First-principles data

## CaTl2I4 (space group C2/m, No. 12), (1 0 0) surface, d_slab = 13.0 Å
HSE06 hybrid DFT results
remark: doubtful: the cells may differ in a second way, such as a distortion that only some of them made, so their differences needn't come from the stated change
computed Eg (direct): 3.557 eV

## RhBi4 (space group P4/nbm, No. 125), (1 1 0) surface, d_slab = 13.3 Å
r2SCAN+SOC results
remark: doubtful: it includes the strain energy of another functional's geometry
surface formation energy: 0.40 J m⁻²

## Rb2PdH4 (space group P42/mnm), (100) surface, 5.8 Å film
HISS results
computed electronic band gap: 4.58 eV

## In3AlGa2P6 (space group Cm)
GW (G0W0 from HSE06) results
computed electronic band gap: 2.10 eV

## HfPtSe3Te (space group P1, No. 1)
r2SCAN+D3(BJ) results
remark: doubtful: the average over energy may be far from the value at the Fermi level itself, and can even change the other way
density of electronic states g(E) within roughly 0.4 eV on either side of the Fermi level: 0.214 states/eV per atom

## Ti5CN4 (space group I4/mmm, No. 139)
DFT (PBEsol) results
lowest optical phonon frequency at Γ (imaginary shown as negative): 168.7 cm^-1

## NiAu7 (space group Fm-3m, No. 225), indium-on-gold substitution (next to 10 Au and 2 Ni), 1 of 28 replaced
r2SCAN meta-GGA results
length of lattice vector a: 8.135 Å
mean distance between the dopant and its 12 nearest neighbours: 2.876 Å
per-atom volume change ΔV/V0: 0.673 %

## Pt7Ag4 (space group C2/m, No. 12), (0 0 1) surface, d_slab = 6.7 Å
SG4 results
remark: doubtful: it includes the strain energy of another functional's geometry
surface formation energy: 1.89 J m⁻²